Within hybrid DFT (HSE06), the (11-20) face of rhombohedral LuS₂Tl in R-3m (3.9 Å film) is found to have an IP of 6.18 eV.